Simulation summary

With r²SCAN+rVV10 with HSE06 band edges, we obtain for selenium-site fluorine (F_Se) in orthorhombic Bi2Se3 (4c site at fractional coordinates (0.22, 0.25, 0.3), growth optimized for forming this defect) (remark: further charges may be stable) a formation energy (EF = Eg/2) of 0.27 eV.
With r²SCAN, we obtain for the (103) surface of MoSi2-type Ti2Zn [I4/mmm] (ending in Ti2Zn over Ti2Zn) a work function φ of 4.41 eV.
Calculations on a (0001)-oriented surface of TaS2 [No. 166] (terminated by S over Ta, S and S) with r²SCAN+rVV10 yield an energy per unit area to cleave the crystal of 24.3 meV Å⁻² and a mean in-plane tensile surface stress of -0.1 N/m.
Calculations on a (0 0 1)-oriented surface of AuSbTe [No. 15] (terminated by Sb over Au) with r²SCAN+rVV10 yield an outward relaxation of surface Sb atoms relative to the slab center of -0.29 angstrom.